Computed values

Ru2AlO4 (space group Fd-3m) by GGA-PBEsol => net magnetization 0.14 μB/atom
Fe2CoPd (space group Pmmm) by LDA => net magnetization 1.81 μB/atom
LiNiO2 (space group C2/m) by GGA-PBEsol => net magnetization 0.25 μB/atom
ScBiFe2O6 (space group R3) by revTPSS => net magnetization 0.00 μB/atom
nickel hexathiohypodiphosphate (NiPS3) (space group C2/m), +1% (001) biaxial strain by SCAN => net magnetization 0.00 μB/atom
chromous iodide (CrI2) (space group P21), +4.5% (010) biaxial strain by r²SCAN+D3(BJ) => net magnetization 0.00 μB/atom
manganese monogermanide (MnGe) (space group P213), -0.75% (001) biaxial strain by GGA-PBE => net magnetization 1.00 μB/atom [measured: unstrained MnGe (B20, P213): saturation moment per atom = 0.95 μB (in a saturating field, 5 K, approximate; field-induced technical saturation above about 13 T, helimagnet, magnetization curves)]
iron orthovanadate (FeVO4) (space group Cmmm) by PBEsol+U => net magnetization 0.83 μB/atom
Fe2CoMnNi4 (space group Pmmm) by PW91 => net magnetization 1.61 μB/atom
Mo4CoNi (space group R-3m) by LDA (remark: doubtful) => net magnetization 0.00 μB/atom
chromic bromide (CrBr3) (space group R-3), -1.5% uniaxial deformation along [1-100] by rev-vdW-DF2 => net magnetization 0.75 μB/atom [measured: unstrained CrBr3 (R-3): saturation moment per atom = 0.75 μB (extrapolated to 0 K)]
BiVSe4 (space group P-6m2), +1% (0001) biaxial strain by PBE+D3(BJ) => net magnetization 0.17 μB/atom